Computed values

Compound	Symmetry	System	Theory	Remark	³¹P Fermi contact hyperfine constant [MHz]	Dipolar ³¹P hyperfine coupling T (A∥ = A_iso + 2T) [MHz]
cubic GaP	-	Hf_Ga defect, charge -1, spin 1, about C3v symmetry, nucleus: P with 4 Ga at 2.35 to 2.36 Å, 5.98 Å from the atom with the most spin, mean of 6 alike	r²SCAN on HSE06 geometries	the isotropic part lacks core polarization	13.2	0.91
zinc blende InP	F-43m	P_In-C_P pair, charge 0, spin 1/2, about Cs symmetry, nucleus: P with 1 C at 1.79 Å and 2 P at 2.37 to 2.38 Å, part of the defect, 2.6 Å from the atom with the most spin	PBEsol on HSE06 geometries	the isotropic part lacks core polarization; in a test radical the isotropic part was over 25% off the all-electron value	1916	28.7